Calculated properties

otherwise hydrogen-covered, 2×1-reconstructed (001) surface of silicon, reaction I* + H* → HI(g) (recombinative desorption) at neighbouring atoms of two dimers in one row (Si-I and Ge-H), computational cell spanning 2.36 nm^2 by rev-vdW-DF2//r2SCAN+rVV10 (remark: not checked against measurements) -> ΔE_rxn (to separated products) 2.90 eV
HCHO adsorbed on the Al/Ru-terminated RuAl(110) surface by detailed balance with unit sticking on RPBE//rev-vdW-DF2 (remark: the same calculation in rev-vdW-DF2 missed its lab check on binding energies) -> log10 of the thermal desorption rate constant k_des in s⁻¹ at 200 °C 8.1, log10 of the thermal desorption rate constant k_des in s⁻¹ at 300 °C 9.7, log10 of the thermal desorption rate constant k_des in s⁻¹ at 400 °C 10.8
TiSrO3 (space group Pm-3m), cleavage fracture on (110) planes, cubic perovskite, step-terminated cut, periodic cell of 5.52 Å by 7.81 Å in the cleavage plane by r2SCAN (remark: not checked against measurements; in r2SCAN the structure is unstable, or nearly so, even before it's strained; may depend on the slab's thickness) -> ideal work of separation to form two relaxed surfaces in the most favorable configuration found with r2SCAN 2.47 J m⁻²
the gas-phase protolysis V(N(CH3)2)4 + N2H4 → V(N(CH3)2)3(NH2NH) + HN(CH3)2 by transition-state theory with Eckart tunneling on ωB97M-V//ωB97X-D3(BJ) (remark: this method missed its lab check on rates; part of the path wasn't followed, so the barrier may be higher) -> log10 of the per-collision reaction probability at 100 °C in the high-pressure limit -14.1, log10 of the per-collision reaction probability at 200 °C in the high-pressure limit -12.3, log10 of the per-collision reaction probability at 300 °C in the high-pressure limit -11.1, log10 of the per-collision reaction probability at 400 °C in the high-pressure limit -10.2
Ir (space group Fm-3m), cleavage through a sheet of Sc on Ir sites in the (111) plane, 3.91 Sc per nm² or 1 per 4 primitive cells of the plane, neutral cell, cut between atomic planes 2.22 Å apart, with Sc in the crystal before cleaving by r2SCAN -> q_Bader(Sc) 1.60 e, minimum Sc-Ir distance 2.718 Å, expansion perpendicular to the sheet 0.09 Å
monoclinic Ga2O3, complex of N on the O site and a H interstitial (N_O–H_i), 3-fold Ga-coordinated O site, mean distance 1.87 Å, total magnetic moment 1 μB for q = +1 and 0 μB for q = 0, metastable configuration for q = +1 by HSE06 (remark: one charge is never the lowest (negative U); such energies were too low in their lab check) -> photon energy of vertical emission on electron capture at charge +1, if radiative 2.22 eV
diamond (C), complex of a substitutional B dopant and a substitutional Mg dopant (B_C–Mg_C), charge +1, spin 1, about C3v symmetry, nucleus: C with 4 C at 1.53 to 1.55 Å, 2.34 Å from the atom with the most spin, mean of 3 alike by HSE06 -> isotropic ¹³C hyperfine coupling constant 11.6 MHz, axial component b of the carbon-13 hyperfine tensor (A∥ = a + 2b) 2.42 MHz, atomic spin population (Voronoi partitioning) 0.034 electrons, s contribution to the site's PAW-sphere spin magnetisation 0.004 electrons, Np↑ − Np↓ in the atom's PAW sphere 0.023 electrons
wurtzite AlN with 33.3% Y on the cation sublattice, (0001) film, biaxial strain ε = +1%, one Al32Y16N48 quasirandom cell, lowest-lying unconstrained +P to −P path found, 48 f.u. by HSE06 on r2SCAN+rVV10 geometries -> computed band gap (at the transition state) 3.72 eV
I elimination from adsorbed cyclo[CH(SiI3)CHCHCHCH] to cyclo[CH(SiI2)CHCHCHCH]* and I* on the C54-TiSi2(131) surface terminated by both Si and Ti (axes a < b < c) by r2SCAN+rVV10//rev-vdW-DF2 (remark: not checked against measurements) -> energy of reaction with all species adsorbed separately -2.32 eV
single Ni atom adsorbed on the pristine β-Mo2N(001) surface by transition-state theory on rev-vdW-DF2 (remark: the same calculation in r2SCAN+rVV10 missed its lab check on barriers) -> surface-diffusion hop rate per path, second-lowest-barrier direction, 25 °C 0.00011 s⁻¹, surface-diffusion hop rate per path, second-lowest-barrier direction, 100 °C 0.20 s⁻¹, surface-diffusion hop rate per path, second-lowest-barrier direction, 250 °C 1000 s⁻¹, surface-diffusion hop rate per path, second-lowest-barrier direction, 400 °C 120000 s⁻¹
fluorinated m-ZrO2(-111) with 18.0 F/nm², reaction Zr* + 4 F* + Hacnac(g) → Zr vacancy + ZrF3(acnac)(g) + HF(g) (acnac = 4-iminopent-2-en-2-olate) at a top Zr atom (originally bonded to 6 F; already out on the surface, 6.4 Å from its lattice site), 1.33 nm² supercell with the surface rebuilt by RPBE//r2SCAN+rVV10 (remark: r2SCAN+rVV10 missed its lab check on which materials etch; the surface has many rebuilt forms, and lower ones may exist; the surface is metastable, as it has a lower form) -> overall ΔE per removed atom 1.09 eV
gaseous Mo(CO)2(CNMe), name: dicarbonyl(methyl isocyanide)molybdenum by binary-encounter-Bethe (BEB) theory on G0W0 levels//ωB97X-D3(BJ) (remark: not checked against measurements) -> total electron-impact ionization cross section at 50 eV 20.4 Å², total electron-impact ionization cross section at 70 eV 21.4 Å², total electron-impact ionization cross section at 100 eV 20.9 Å², total electron-impact ionization cross section at 200 eV 16.8 Å², total electron-impact ionization cross section at 500 eV 10.0 Å², total electron-impact ionization cross section at 1000 eV 6.11 Å²
wurtzite GaN, complex of S on the N site and a missing Ga atom (S_N–v_Ga), charge -1, spin 1/2, about C1 symmetry, nucleus: Ga with 4 N at 1.93 to 1.96 Å, 1.93 Å from the atom with the most spin by r2SCAN on HSE06 geometries (remark: the isotropic part lacks core polarization; in a test radical the isotropic part was over 25% off the all-electron value) -> Fermi contact term for ⁶⁹Ga -104 MHz, ⁶⁹Ga anisotropic hyperfine parameter b (A∥ = a + 2b) 1.16 MHz
silicon (111) surface, initially bare with a (2×2) adatom and rest-atom structure, with 7.8 × 10¹⁴ Br atoms/cm² adsorbed, removal of one surface atom as SiBr4(g), in-plane supercell area: 1.53 nm2 by RPBE//r2SCAN+rVV10 (remark: not checked against measurements; a rebuilt layer, which a real surface needn't reach; an upper bound) -> E_rem, lowest value among the sites found, any ligands sourced from the surface 2.51 eV
wurtzite AlN (space group P63mc), complex of Ca on the Al site and Zr on the Al site (Ca_Al–Zr_Al), charge +1, spin 1/2, about C1 symmetry, nucleus: Ca with 5 N at 2.16 to 2.76 Å, part of the defect, 2.19 Å from the atom with the most spin by r2SCAN on HSE06 geometries (remark: the isotropic part lacks core polarization) -> a_iso for calcium-43 -10.1 MHz, anisotropic ⁴³Ca hyperfine constant b (A∥ = a + 2b) -9.16 MHz
F-43m ZnSe with [Ga_Zn] = 1.4×10²¹ cm⁻³ (6.25% of Zn sites), periodically doped with neutral impurities, r2SCAN cell parameters from before doping, excluding SOC by LAK on r2SCAN geometries (remark: not checked against measurements; its carriers are neither clearly free nor bound) -> computed average position of the spin-majority impurity-derived gap band with respect to the valence band top 2.26 eV, computed in-gap impurity band minimum above the VBM (majority spin) 1.82 eV, computed top of the majority-spin in-gap impurity band relative to the VBM 2.34 eV, in-gap impurity band filling (majority spin) 98 %, Ga site-projected character of the majority-spin impurity band (IB) within the bandgap 36 %, contribution of the atoms neighboring Ga to the majority-spin in-gap impurity band 45 %